Simulation summary

vacancy-containing Mo Σ9(114) GB (host atom missing from the site with small free volume) | r2SCAN (our DFT code, on a learned potential's structure, mesh ang: 32) | mean segregation energy ΔE_seg per point defect: -3.08 eV | GB energy: 2.13 J m-2
(202̄1) GB in Ru with F and C interstitials at sites 1 and 3 respectively | PET-MAD (a learned potential) | mean segregation energy ΔE_seg per point defect: -1.24 eV | grain-boundary free volume: 0.659 Å
Σ11(113) boundary of rhodium with Si solute in interstice 1 | r2SCAN (VASP, on a learned potential's structure, coarse mesh) | mean segregation energy ΔE_seg per point defect: -0.337 eV
Σ9(221) boundary in copper with carbon atoms in interstices 2 and 3 and a third replacing the host atom at the spacious site | r2SCAN (our DFT code, relaxing) | mean segregation energy ΔE_seg per point defect: -1.09 eV | GB energy: -1.84 J m-2 | grain-boundary free volume: 1.12 Å
Rh Σ19(331) GB with Cl substituting for Rh at the open site | PET-MAD (a learned potential) | mean segregation energy ΔE_seg per point defect: -2.00 eV | grain-boundary free volume: 1.21 Å
a Σ5(310) grain boundary in Cu with S in hole 1 | PET-MAD (a learned potential, grain ang: 18, relaxed ang: 13) | mean segregation energy ΔE_seg per point defect: -0.664 eV | GB energy: 0.42 J m-2 | grain-boundary free volume: 1.07 Å
Cu Σ11(113) grain boundary with O at interstitial sites 1 and 2 (2-fold supercell) | r2SCAN (our DFT code, on a learned potential's structure, coarse mesh) | mean segregation energy ΔE_seg per point defect: -0.821 eV | GB energy: -0.892 J m-2
a Σ5(310) grain boundary in Mo with P in hole 1 and S for its roomy atom | PET-MAD (a learned potential) | mean segregation energy ΔE_seg per point defect: -1.38 eV | GB energy: -1.17 J m-2 | grain-boundary free volume: 1.79 Å
Ru Σ7(0001) twist GB + 2 vacancies (large-volume site and small-volume site) | r2SCAN (our DFT code, relaxing) | mean segregation energy ΔE_seg per point defect: -1.11 eV | GB energy: 2.47 J m-2 | grain-boundary free volume: 0.530 Å | area-specific resistance: 0.7182 fΩ m²
a (10-13) grain boundary in Ru with S for its roomy atom and S for its tight atom, in a 2-fold cell | PET-MAD (a learned potential, grain ang: 18, relaxed ang: 12) | mean segregation energy ΔE_seg per point defect: -0.0241 eV | grain-boundary free volume: 0.771 Å
Si-doped W Σ9(114) GB (configuration 2, dopant in place of the host atom with large free volume) | r²SCAN | mean segregation energy ΔE_seg per point defect: -0.259 eV | GB energy: 2.96 J m-2 | grain-boundary free volume: 0.748 Å | area-specific resistance: 1.596 fΩ m²
a (20-21) grain boundary in Ru with O in hole 1 and C in hole 3 and F for its roomy atom | r2SCAN (our DFT code, relaxing) | mean segregation energy ΔE_seg per point defect: -1.72 eV | grain-boundary free volume: 1.18 Å | area-specific resistance: 1.120 fΩ m²
Co Σ5(210) GB with two B interstitials (sites 1 and 3) | PET-OMATPES (a learned potential) | mean segregation energy ΔE_seg per point defect: -1.71 eV | GB energy: -2.46 J m-2 | grain-boundary free volume: 0.853 Å
a (10-11) grain boundary in Ru with O for its roomy atom, in a 2-fold cell | r²SCAN | mean segregation energy ΔE_seg per point defect: 0.638 eV | GB energy: 0.959 J m-2 | grain-boundary free volume: 0.615 Å | area-specific resistance: 0.6167 fΩ m²
Mo Σ5(210) GB with interstitial C (site 3) and S substituting for Mo at the small-volume site | PET-MAD (a learned potential) | mean segregation energy ΔE_seg per point defect: -2.03 eV | GB energy: -0.981 J m-2 | grain-boundary free volume: 0.937 Å
(101̄2) grain boundary in ruthenium with carbon occupying interstice 2 and replacing the host atom at the compressed site | PET-MAD (a learned potential) | mean segregation energy ΔE_seg per point defect: -0.457 eV | GB energy: -0.114 J m-2 | grain-boundary free volume: 0.793 Å
a Σ19(331) grain boundary in Cu with Si in hole 1 | PET-MAD (a learned potential) | mean segregation energy ΔE_seg per point defect: -0.0701 eV | GB energy: 0.831 J m-2 | grain-boundary free volume: 1.10 Å
Σ11(113) GB in Mo with two B interstitials (sites 1 and 2) | PET-MAD (a learned potential) | mean segregation energy ΔE_seg per point defect: -2.42 eV | GB energy: -0.581 J m-2 | grain-boundary free volume: 0.460 Å
a Σ11(332) grain boundary in Mo with S for its roomy atom and S for its tight atom | PET-MAD (a learned potential) | mean segregation energy ΔE_seg per point defect: -1.56 eV | grain-boundary free volume: 1.40 Å
Ir Σ27(115) GB with P and H interstitials at sites 1 and 2 respectively | PET-MAD (a learned potential) | mean segregation energy ΔE_seg per point defect: -1.32 eV | GB energy: 0.385 J m-2 | grain-boundary free volume: 0.666 Å
a Σ3(111) grain boundary in Co with its tight atom taken out, in a 5-fold cell | PET-MAD (a learned potential) | mean segregation energy ΔE_seg per point defect: -0.111 eV | GB energy: 1.19 J m-2 | grain-boundary free volume: 0.313 Å
W Σ17(410) GB with interstitial O at site 1 | PET-MAD (a learned potential) | mean segregation energy ΔE_seg per point defect: -4.18 eV | grain-boundary free volume: 0.382 Å
a Σ5(310) grain boundary in Rh with S in hole 1 and B in hole 2 | PET-MAD (a learned potential) | mean segregation energy ΔE_seg per point defect: -1.49 eV | grain-boundary free volume: 0.946 Å
Σ5(210) GB of Ir (2-fold cell) interstitially co-doped with B at position 1 and P at position 2 | PET-MAD (a learned potential) | mean segregation energy ΔE_seg per point defect: -1.42 eV | GB energy: 0.00551 J m-2 | grain-boundary free volume: 0.796 Å